Computed values

Ru (space group P6₃/mmc, hexagonal), atomic silicon adsorbed on the (0001) surface, stepped (011̄9), unreconstructed, step type: A (close-packed, square microfacet), step sequence: alternating A/B, avg. terrace width: 10.5 Å, Si line density: 1 per 8.1 Å of step | r2SCAN+rVV10 on rescaled PBEsol geometries (remark: this method missed its lab check) | energetic preference for the best step site over the best terrace site (positive for accumulation at steps): 1.17 eV | change in step formation energy per unit length when Si moves from a terrace site to a step site: -144 meV/Å | dilute-limit Boltzmann estimate of log10(best step site occupancy/best terrace site occupancy) at 25 °C: 19.7 | dilute-limit Boltzmann estimate of log10(best step site occupancy/best terrace site occupancy) at 200 °C: 12.4 | dilute-limit Boltzmann estimate of log10(best step site occupancy/best terrace site occupancy) at 400 °C: 8.7